Calculated properties

Within r²SCAN, an In atom (bonded to 5 O; 3.69 Å from the defect) at an O vacancy holding one H (charge -1; as H on metal; the missing O was bonded to 1 In, 1 Ga and 1 Zn; nearest metals Ga at 1.4 Å, In at 1.7 Å, Zn at 2.2 Å, Zn at 3.3 Å and In at 3.5 Å) in glassy InGaZnO4 (remark: not checked against measurements; a learned potential made the glass; metals trap two of the electrons, and in HSE06 such forms are almost never as stable as charge +1; without the cell's charged background, about 0.2 eV higher per unit of positive charge; with the core hole its sign may differ) is found to have an initial-state In 1s binding-energy shift (relative to its element's mean in the defect-free film) of -0.21 eV and an initial-state In 1s binding-energy shift (relative to the same atom without the defect) of -0.11 eV.
A Si atom (in SiH3; bonded to 3 H, and to O of the surface) of reacted SiH4 (split into SiH3 (on O) and H (on Al)) on bare amorphous Al2O3 (coverage 0.90 per nm²) was studied in r2SCAN+rVV10 (remark: one small patch, and a learned potential made the glass; other products may be lower), where its bond length Si-H equals 1.48 Å, its bond length Si-O (to the surface) equals 1.67 Å and its height above the adsorbate-free surface's top heavy atom equals 1.2 Å.
the cyclo[CH2CH2CH2CH2CHCH] surface species on ruthenium (0001) was studied in rev-vdW-DF2 (remark: this method missed its lab check), where its adsorption energy (negative if bound) equals -1.47 eV and its formation energy (against CH4(g) and H2(g)) equals 3.76 eV.
Within r2SCAN ΔSCF on HSE06 geometries, an O atom (bonded to 2 Si at 1.63 to 1.67 Å with an angle of 117°; 1.2 Å into the amorphous SiO2 from the interface) in a stack of monoclinic HfO2(001) on amorphous SiO2 (remark: atoms' shifts narrowly missed their lab check; one small model of the interface; includes this model's interface dipole) is found to have a core-level O 1s binding-energy shift (relative to the mean line inside the monoclinic HfO2) of 1.35 eV.
Within scalar-relativistic MP2, the Ni–Br pair (neutral atoms, isolated) (lowest electronic state found, relative to the separated-atom limit) (remark: not checked against measurements) is found to have an interaction energy (0.9 Å apart) of 165.9 eV, an interaction energy (1 Å apart) of 97.79 eV, an interaction energy (1.1 Å apart) of 59.05 eV, an interaction energy (1.2 Å apart) of 35.63 eV, an interaction energy (1.3 Å apart) of 21.08 eV and an interaction energy (1.4 Å apart) of 11.80 eV.
Within PBEsol on r2SCAN geometries, shear displacement of 1/2[1-10] across the (111) slip plane in Cu3Pt in Pm-3m, no. 221 (cut between adjacent atomic planes with a spacing of 2.13 Å) (remark: not checked against measurements) is found to have a unstable stacking fault energy (also relaxed sideways) of 307 mJ/m².
Within PBEsol + harmonic transition-state theory on rescaled r2SCAN geometries and vibrations, B interstitial migration in scandium trialuminide in Pm-3m, no. 221 (remark: not checked against measurements) is found to have a log10 of the diffusivity in m²/s (100 °C) of -27.8, a log10 of the diffusivity in m²/s (400 °C) of -18.0, a log10 of the diffusivity in m²/s (800 °C) of -13.5, an activation energy of diffusion (Arrhenius slope at 400 °C) of 1.62 eV and a log10 of the diffusion prefactor D0 in m²/s (400 °C) of -5.9.
Within optB88-vdW//rev-vdW-DF2, the reaction SiH2F* → SiHF* + H* on Si-terminated C49-TiSi2(021) (axes a < c < b) (remark: the same calculation in rev-vdW-DF2 missed its lab check; the surface itself rearranges) is found to have an activation barrier from the adsorbed reactant of 0.50 eV.
Within r2SCAN+rVV10, a Hf atom (in C12H29HfN3; bonded to 3 N, and to 2 O of the surface) of the adsorbed product of the step O-Hf(NEt2)3* + H → O-Hf(NEt2)2(NEtCHMe)* + H2 (earlier: Hf(NEt2)4 binds at O-H and loses NEt2 as HNEt2) on low-cristobalite SiO2 (101) facet terminated by single silanols at 4.9/nm² (areal coverage of 0.61 per square nanometer) (remark: the product may have lower forms) is found to have a shortest bond length Hf-N of 2.02 Å, a longest bond length Hf-N of 2.11 Å, a shortest bond length Hf-O (to the surface) of 1.99 Å, a longest bond length Hf-O (to the surface) of 2.43 Å and a height above the adsorbate-free surface's top heavy atom of 1.3 Å.
Within RPA+rSE@PBEsol//r2SCAN+rVV10, SiMe3Cl adsorbed on fluorinated monoclinic HfO2(001), with 7.6 bridging F per nm² (non-dissociative adsorption, θ = 0.95 nm⁻²) (remark: not checked against measurements; one of several forms of this termination; the surface is metastable, as it has a lower form; at best metastable, as a reacted form is lower in r2SCAN+rVV10) is found to have an adsorption energy (negative if bound) of -0.81 eV.
An I atom (bonded to Si; accepting an H bond from N) of intact adsorbed SiH2I2 on (0001)-oriented β-Si3N4 with surface concentrations of 6.0 × 10¹⁴ NH2/cm² and 6.0 × 10¹⁴ NH/cm² (areal coverage of 0.67 per square nanometer) was studied in r2SCAN ΔSCF on r2SCAN+rVV10 geometries (remark: not checked against measurements), where its core-level I 3d5/2 binding-energy shift (relative to I bonded to Si in gaseous SiH2I2) equals -4.04 eV, its initial-state part of the I 3d5/2 shift (relative to I bonded to Si in gaseous SiH2I2) equals -2.89 eV and its final-state (screening) part of the I 3d5/2 shift (relative to I bonded to Si in gaseous SiH2I2) equals -1.15 eV.
polar orthorhombic (Pca21) ZrO2 with In on 6.25% of the cation sites and Nb on 6.25% of the cation sites (stress-free, one quasi-random Zr28In2Nb2O64 cell, uniform polarization reversal with the polar and spacer layers swapping roles) was studied in r²SCAN (remark: the same calculation in r2SCAN+rVV10 missed its lab check; another path to the same state is lower; real films switch at far lower fields), where its intrinsic coercive field from the path's steepest slope (forward) equals 10.5 MV/cm and its intrinsic coercive field from the path's steepest slope (backward) equals 10.4 MV/cm.
Within r2SCAN on HSE06 geometries, the O_N–V_Ga center in wurtzite gallium nitride (charge 0, spin 1, about Cs symmetry, nucleus: N with 3 Ga at 1.92 to 1.93 Å, with the most spin, mean of 2 alike) (remark: the ground state is unsure) is found to have a quadrupole coupling eQVzz/h of ¹⁴N of 3.64 MHz and a net spin on the atom (in its Voronoi cell) of 0.778 electrons.
Within scalar-relativistic MP2, the Cr–Ta pair (neutral atoms, isolated) (lowest electronic state found, relative to the separated-atom limit) (remark: not checked against measurements; lacks spin-orbit coupling, which matters here; far from CCSD(T), as second order isn't enough) is found to have an interaction energy (1.2 Å apart) of 32.54 eV and an interaction energy (1.3 Å apart) of 13.81 eV.
the gas-phase dissociative electron attachment e⁻ + InMe2(dmae) → InMe(dmae)⁻ + CH3 (dmae: 2-dimethylaminoethoxo) was studied in PBE0-D3(BJ)//ωB97X-D3(BJ) (remark: not checked against measurements), where its thermochemical threshold energy at 0 K equals 1.42 eV.
the aqueous cleavage of the Sn-O bond of Sn(CH3)(OH)2-OSn(OH)2CH3 (a cluster model of a tin-oxo resist) by H2PO4⁻ (3 additional explicit water molecules, 1 M etchant, pathway in which the metal first binds the incoming group) was studied in PBE0-D3(BJ)/SMD//B3LYP-D4 (remark: this method missed its lab check; the change with temperature is unreliable; the metal has fewer neighbors than in many solids, so may react far more easily than its film; the metal may hold too few waters; ωB97M-V's barriers on metals are below measured ones; forms with a further bridge, which can be much lower, were left out), where its log10 of the Eyring rate per bond in s⁻¹ (80 °C, 1 mol/L of etchant) equals 8.1 and its log10 of the Eyring rate per bond in s⁻¹ (160 °C, 1 mol/L of etchant) equals 9.1.
Within optB88-vdW//rev-vdW-DF2, scandium monosilicide(131) in Cmcm, no. 63 (outer planes as cut: Sc/Sc/Si2/Sc at depths of 0.0/1.4/1.7/2.1 Å, axes: 4.0 × 9.9 × 3.7 Å) (remark: not checked against measurements) is found to have a work function of 3.13 eV.
a tantalum film strained to the in-plane lattice constant of bare TaC(100) (3 ML film) was studied in r2SCAN+rVV10, where its work function equals 4.09 eV, its shortest distance from the first layer to substrate C equals 2.15 Å, its Bader charge per atom of the first layer equals 0.42 e, its magnitude of the top layer's Hirshfeld spin moment per atom equals 0.00 μB and its top layer's d-band centre relative to the Fermi level equals 0.78 eV.
Within r2SCAN-D4//ωB97X-D3(BJ), the gas-phase dissociative electron attachment e⁻ + NbF5(PH3) → NbF4(PH3) + F⁻ (remark: not checked against measurements) is found to have a thermochemical threshold energy at 0 K of 2.24 eV.
the C2H6* → C2H5* + H* step on the Ni-terminated δ-Ni2Si(100) slab (axes b < a < c) was studied in harmonic transition-state theory on r2SCAN+rVV10//rev-vdW-DF2 (remark: the same calculation in rev-vdW-DF2 missed its lab check on barriers), where its log10 of the forward rate constant in s⁻¹ (200 °C) equals 5.3, its log10 of the forward rate constant in s⁻¹ (300 °C) equals 6.5, its log10 of the forward rate constant in s⁻¹ (400 °C) equals 7.4, its log10 of the backward rate constant in s⁻¹ (300 °C, per site at unit coverages) equals 8.7 and its log10 of the reaction probability per collision from the gas (300 °C) equals -4.1.
the gas-phase EI fragmentation pathway WCl(NH2) + e⁻ → [WCl]⁺ + NH2 + 2e⁻ was studied in CCSD(T)//ωB97X-D3(BJ) (remark: not checked against measurements; a ground state's spin is unsure), where its thermochemical threshold energy at 0 K equals 12.09 eV.
initially bare anatase TiO2(101), after replacing 3.4 O per nm² by S (1.16 nm² cell) was studied in r2SCAN+rVV10, where its highest occupied level of the slab's upper half (relative to vacuum) equals -7.00 eV and its lowest unoccupied level of the slab's upper half (relative to vacuum) equals -5.57 eV.
Ti-site-substituted BaTiO3 in the perovskite structure (1 Zr per 8 f.u.) (R3m symmetry, under stress-free conditions) was studied in r2SCAN+rVV10 (remark: not checked against measurements), where its largest displacement of O from its ideal site equals 0.09 Å.
Se adsorbed on free-standing monolayer 1T-SnSe2 was studied in r2SCAN+rVV10 + spin-orbit coupling (remark: such values missed their lab check), where its transition level above valence band (+2/0) equals 0.07 eV, its transition level below conduction band (+2/0) equals 1.01 eV and its transition level relative to the vacuum level (+2/0) equals -6.23 eV.
I⁺ fragment ion production via e⁻ + FeI2(CO)2 → FeI(CO)2 + I⁺ + 2e⁻ in the gas phase was studied in r2SCAN-D4//ωB97X-D3(BJ) (remark: not checked against measurements; includes a large, rough spin-orbit shift; a ground state's spin is unsure), where its thermochemical threshold energy at 0 K equals 12.31 eV.
Within r²SCAN, a Zn atom (bonded to 4 O; 3.78 Å from the defect) at interstitial H (charge +1; as a hydroxyl; nearest metals Zn at 2.5 Å, In at 2.7 Å, Ga at 2.8 Å, Ga at 3.0 Å and In at 3.1 Å) in a-In–Ga–Zn–O with cation ratio In:Ga:Zn = 3:1:2 (remark: not checked against measurements; a learned potential made the glass; the structure isn't a minimum in HSE06; without the cell's charged background, about 0.2 eV higher per unit of positive charge; with the core hole its sign may differ) is found to have an initial-state Zn 1s binding-energy shift (relative to its element's mean in the defect-free film) of -0.24 eV and an initial-state Zn 1s binding-energy shift (relative to the same atom without the defect) of 0.02 eV.
A C atom (bonded to 2 H, C and B; one of 3 alike) of gaseous triethylborane (BEt3) (free molecule) was studied in r2SCAN+rVV10, where its bond length C-H equals 1.10 Å, its bond length C-C equals 1.53 Å and its bond length C-B equals 1.57 Å.
The V_O–H_i center in bixbyite indium oxide in Ia-3, no. 206 (spin-polarized, total moment 0 μB at charge state +3 and 1 μB at charge state +2) was studied in r²SCAN (remark: one charge is never the lowest (negative U); the pair isn't bound at some charges; such values missed their lab check), where its relaxation energy (charge +3, from the geometry of charge +2) equals 0.41 eV, its Huang Rhys factor (charge +3, from the geometry of charge +2) equals 11, its effective phonon energy (charge +3, along the +3/+2 configuration coordinate) equals 23 meV and its effective phonon energy (charge +2, along the +3/+2 configuration coordinate) equals 13 meV.
Within r²SCAN, interstitial Si in diamond cubic Si in Fd-3m (in its lowest form at each charge) is found to have an isotropic principal value of the elastic dipole (positive if it expands the crystal) (charge +2, Fermi level at the valence band top) of 7.3 eV.
the reaction Si2H6* → 2 SiH3* on Mo(110) precovered with 10.7 F per nm² (1.12 nm² cell) was studied in harmonic transition-state theory on r2SCAN+rVV10//rev-vdW-DF2 (remark: the same calculation in rev-vdW-DF2 missed its lab check on clean surfaces' barriers; the layer rearranges into a higher form than its reference, and a lower one may exist; an adsorbed state may be short-lived; it may split as it lands; the layer has a lower arrangement that the search missed; only an estimate, as no saddle converged; further bonds break past the saddle), where its log10 of the forward rate constant in s⁻¹ (200 °C) equals 11.3, its log10 of the forward rate constant in s⁻¹ (300 °C) equals 11.2 and its log10 of the forward rate constant in s⁻¹ (400 °C) equals 11.2.
Within ωB97M-V//ωB97X-D3(BJ), the gas-phase DEA channel C2HF5 + e⁻ → CF3 + CHF2⁻ (parent molecule: pentafluoroethane) (remark: not checked against measurements) is found to have a thermochemical threshold energy at 0 K of 3.38 eV.
subsurface interstitial F under the Al/Ni-terminated NiAl(110) surface (1.4 F atoms/nm², most stable site up to 2.15 Å deep) was studied in r2SCAN+rVV10 on rescaled rev-vdW-DF2 geometries (remark: the same calculation in rev-vdW-DF2 missed its lab check on pure metals; reference state: has an imaginary mode, so a lower structure may lie near), where its energy relative to F on the surface equals 3.46 eV.